calcium nickel boride CaNi$_3$B$_2$ [P6$_4$22] by DFT-r2SCAN → Ni 3d electron count per atom (filled states) 8.8, occupied Ni 3d band center relative to the Fermi level -2.61 eV, B 2p electron count per atom (filled states) 2.8, occupied B 2p band center relative to the Fermi level -4.16 eV
barium strontium zinc germanide BaSr$_2$Zn$_2$Ge$_2$ [R$\bar{3}$m] by r²SCAN+rVV10 → unscreened plasma energy of the conduction electrons 1.75 eV, minimum principal-axis bare plasma energy ħω_p,min 1.51 eV, first (lowest) plasmon energy 10.63 eV, α$_s$ (opaque sample) 56 %, luminous transmittance of a 10 nm thick film 30 %, hyperbolic spectral bandwidth Δ(ħω) 0.00 eV
Sc$_2$TiPd$_3$ intermetallic [Cmmm] by DFT-r2SCAN → volume-normalized absorption cross section of a small nanosphere in water (400–700 nm) 23 μm²/μm³, volume-normalized absorption cross section of a small nanosphere in water (700–1350 nm) 6.2 μm²/μm³
ScNiRu2C [P4/mmm] by DFT-r2SCAN → (ρλ)_max (worst transport axis) 61.2 ×10⁻¹⁶ Ω m², degree of transport spin polarisation -50 %
Cs2AmCl8 [C2/m] by r²SCAN+rVV10 shifted to the HSE06 gap → index of refraction at 38° to the b-axis for a wavelength of 589 nm 1.85, RI at 589 nm (38° from the c axis) 1.86, RI at 589 nm (almost normal to the bc plane) 2.23
BaSr7Cu2Co6O24 [Amm2] by DFT-HSE06 → computed bandgap energy 0.00 eV
AgTe$_2$S$_4$ [C2/m] by r²SCAN+rVV10 → principal component of the electric field gradient at the silver site 16.6 ×10²¹ V/m², EFG asymmetry (Ag) 0.60
Ag1 N1 Ti3 [Pm-3m, cubic] by DFT-r2SCAN → closest Ti–N contact distance 2.07 Å, closest Ti–Ag contact distance 2.92 Å
TiRh$_3$ intermetallic [P6$_3$/mmc] by DFT-r2SCAN → ⟨ε$_2$^inter⟩ (800–2500 nm) 39
HfNiPt intermetallic [P4/nmm] by DFT-r2SCAN → modulus of rigidity (G) 62.5 GPa, tensile modulus 170 GPa, Poisson's ratio 0.36, ρ 14.9 g cm⁻³, bulk modulus 198 GPa, universal anisotropy index (5G_V/G$_R$ + K$_V$/K$_R$ − 6) 1.1
magnesium nickel arsenide Mg$_3$Ni$_4$As$_4$ [Immm] by DFT-r2SCAN → elastic stiffness constant C$_{44}$ 43.2 GPa, elastic stiffness constant C$_{55}$ 22.9 GPa, elastic stiffness constant C$_{66}$ 31.7 GPa
ordered K$_{0.5}$Li$_{0.5}$HgCl$_3$ [R$\bar{3}$] by r²SCAN+rVV10 shifted to the HSE06 gap → direct absorption onset at α = 1 μm⁻¹ 4.30 eV, computed absorption onset relative to the band gap 0.41 eV, direct absorption onset at α = 10 μm⁻¹ 4.77 eV, α$_{direct}$ at λ = 589 nm 0.00 per μm, ideal PCE at 0.5 μm absorber thickness (direct transitions only) 0.0 %